Calculated properties

r2SCAN+rVV10 predicts that MgIn2GeSb4 (space group I-42m) has a Wulff-averaged surface energy of 0.61 J/m2, a dominant facet family's share of the equilibrium crystal shape (ECS) area of 39 %, a Wulff shape flatness of 1.01, an equilibrium crystal shape (ECS) elongation of 1, a sphericity of the equilibrium crystal shape of 0.96 and an E<sub>form</sub> (5 nm NP) of 0.003 eV/atom.
r²SCAN predicts that Rb2NaPO4 (space group P213) (remark: with most of the surface rearranged) has a Wulff-averaged surface energy of 0.38 J/m2, a Wulff shape flatness of 1, an equilibrium crystal shape (ECS) elongation of 1 and an E<sub>form</sub> (5 nm NP) of -2.288 eV/atom.
r²SCAN predicts that Al1 Co4 Si3 (space group No. 229) has a Wulff-averaged surface energy of 1.60 J/m2, a Wulff shape flatness of 1, an equilibrium crystal shape (ECS) elongation of 1 and an E<sub>form</sub> (5 nm NP) of -0.311 eV/atom.
r2SCAN+rVV10 predicts that W15Sn2Bi3 (space group P4/mmm) has a Wulff-averaged surface energy of 0.81 J/m2, a dominant facet family's share of the equilibrium crystal shape (ECS) area of 79 %, a Wulff shape flatness of 7.16, an equilibrium crystal shape (ECS) elongation of 1, a sphericity of the equilibrium crystal shape of 0.52 and an E<sub>form</sub> (5 nm NP) of 0.303 eV/atom.
r2SCAN+rVV10 predicts that Te5 Tl1 Zr4 (space group No. 187) has a Wulff-averaged surface energy of 0.72 J/m2, a dominant facet family's share of the equilibrium crystal shape (ECS) area of 50 %, a Wulff shape flatness of 2.15, an equilibrium crystal shape (ECS) elongation of 1, a sphericity of the equilibrium crystal shape of 0.83 and an E<sub>form</sub> (5 nm NP) of -0.780 eV/atom.
r2SCAN+rVV10 gives Gd1 O2 (space group No. 12) a Wulff-averaged surface energy of 1.15 J/m2, a dominant facet family's share of the equilibrium crystal shape (ECS) area of 55 %, a Wulff shape flatness of 1.01, an equilibrium crystal shape (ECS) elongation of 1.11, a sphericity of the equilibrium crystal shape of 0.86 and an E<sub>form</sub> (5 nm NP) of -3.058 eV/atom.
r2SCAN+rVV10 predicts that SrNiO<sub>3</sub> (strontium nickelate) (space group No. 62) has a Wulff-averaged surface energy of 1.16 J/m2, a dominant facet family's share of the equilibrium crystal shape (ECS) area of 47 %, a Wulff shape flatness of 1.05, an equilibrium crystal shape (ECS) elongation of 2.25, a sphericity of the equilibrium crystal shape of 0.85 and an E<sub>form</sub> (5 nm NP) of -1.893 eV/atom.
r²SCAN predicts that Nb3O7 (space group C2/m) has a Wulff-averaged surface energy of 0.83 J/m2, a dominant facet family's share of the equilibrium crystal shape (ECS) area of 38 %, a Wulff shape flatness of 1.27, an equilibrium crystal shape (ECS) elongation of 1.09, a sphericity of the equilibrium crystal shape of 0.87 and an E<sub>form</sub> (5 nm NP) of -2.763 eV/atom.